First-principles data

r2SCAN predicts that yttrium molybdate (Y2Mo3O12) in P-42_1m (remark: signs depend on the cell's orientation) has a second-order NLO tensor element d14 of 1.76 pm/V.

r2SCAN gives ZrNb(PO4)3 in R3c (remark: signs depend on the cell's orientation) a second-order NLO tensor element d33 of -2.48 pm/V, a second-order NLO tensor element d22 of 1.33 pm/V and a second-order NLO tensor element d31 of 0.80 pm/V.

r2SCAN gives Ba2InSbSe5 in Cmc2_1 (remark: signs depend on the cell's orientation) a second-order NLO tensor element d32 of 9.00 pm/V, a second-order NLO tensor element d31 of -2.61 pm/V and a second-order NLO tensor element d33 of 2.49 pm/V.

r2SCAN gives the potassium tin oxide K2SnO2 in P2_12_12_1 (remark: signs depend on the cell's orientation) a second-order NLO tensor element d14 of -2.11 pm/V.

r2SCAN predicts that Li2SnTeO6 in Pnn2 (remark: signs depend on the cell's orientation) has a second-order NLO tensor element d32 of 1.28 pm/V, a second-order NLO tensor element d31 of -0.67 pm/V and a second-order NLO tensor element d33 of -0.32 pm/V.

r2SCAN predicts that the copper gold gallium oxide CuAuGa2O4 in P-6m2 (remark: signs depend on the cell's orientation) has a second-order NLO tensor element d22 of 1.26 pm/V.

r2SCAN predicts that the strontium magnesium bismuth antimonide SrMg2BiSb in P3m1 (remark: signs depend on the cell's orientation) has a second-order NLO tensor element d33 of -17.6 pm/V, a second-order NLO tensor element d22 of -4.47 pm/V and a second-order NLO tensor element d31 of -2.87 pm/V.

r2SCAN predicts that ordered MgGe0.5Si0.5N2 in Pmn2_1 (remark: signs depend on the cell's orientation) has a second-order NLO tensor element d32 of 1.32 pm/V, a second-order NLO tensor element d33 of -0.69 pm/V and a second-order NLO tensor element d31 of -0.59 pm/V.

r2SCAN gives CuBSe2 in Pna2_1 (remark: signs depend on the cell's orientation) a second-order NLO tensor element d33 of -15.7 pm/V, a second-order NLO tensor element d31 of 7.32 pm/V and a second-order NLO tensor element d32 of 2.87 pm/V.

r2SCAN predicts that CuPt-ordered GaAs0.5P0.5 in R3m (remark: signs depend on the cell's orientation) has a second-order NLO tensor element d33 of 74.6 pm/V, a second-order NLO tensor element d22 of -53.1 pm/V and a second-order NLO tensor element d31 of -38.0 pm/V.

r2SCAN gives indium(I) tetrafluoroborate (InBF4) in Pmn2_1 (remark: signs depend on the cell's orientation) a second-order NLO tensor element d31 of -0.83 pm/V, a second-order NLO tensor element d33 of -0.70 pm/V and a second-order NLO tensor element d32 of -0.47 pm/V.

r2SCAN predicts that Ca4SbPO in I4mm (remark: signs depend on the cell's orientation) has a second-order NLO tensor element d33 of 4.74 pm/V and a second-order NLO tensor element d31 of -1.76 pm/V.